C40 TaSi2(0001) / 7 atomic planes of Ta-terminated rock-salt TaN(111) / C40 TaSi2(0001) junction, bottom-to-top order, 3:7:3 commensurate interface supercell (surface cells per layer), max. strain 0.4%, layer-to-layer twist of close-packed rows 17°, then 17° by DFT-r2SCAN (remark: an idealized interface) => sum of net atomic Bader charges in the bottom TaSi<sub>2</sub> per unit area -3.0 e/nm², TaN net Bader charge per unit interface area 6.2 e/nm², net Bader charge per area σ<sub>Bader</sub> of the upper TaSi<sub>2</sub> -3.1 e/nm²